Calculated properties

Crystal	Case	Functional	Remark	Core-level Hf 4f7/2 binding energy (from the vacuum level of the adsorbate-free surface, calibrated to one measured line) [eV]
HfO2(-111) (monoclinic, fluorinated, F coverage 18.3 nm⁻²)	surface Hf atom (bonded to 4 O and 4 F; 2.4 Å below the adsorbate-free surface's top heavy atom; one of 3 alike) beside intact adsorbed Ta(NMe2)5, coverage 0.76 per nm²	HSE06 ΔSCF on r2SCAN+rVV10 geometries	its lab check passed, but had no case like this; the surface is metastable, as it has a lower form; its calibration, in a metal, may not carry over; a bond of the surface opens; less sure, as electrons probably drifted into a level that the hole pulls down; less sure for a transition metal in a compound	24.69
Ge(100)(2×1) with 0.5 ML OH and 0.5 ML H paired on each dimer, with OH confined to one side of the row	Hf atom (in Cl3Hf; bonded to 3 Cl, and to 2 O of the surface) of reacted HfCl4 (split into Cl3HHfO (with OH from the slab, on O) and Cl (on Ge)), coverage 0.78 per nm²	r2SCAN ΔSCF on r2SCAN+rVV10 geometries	its lab check passed, but had no case like this; its calibration, in a metal, may not carry over; other products may be lower; less sure, as electrons probably drifted into a level that the hole pulls down; less sure for a transition metal in a compound	21.74